Computed values

According to PBE, Nb2HfN2 (space group R-3m, no. 166) has a density of 10.04 g/cm³, an energy above competing phases of 93 meV/atom, a cohesive energy of 7.32 eV/atom and a states at Fermi level of 0.43 per eV per atom.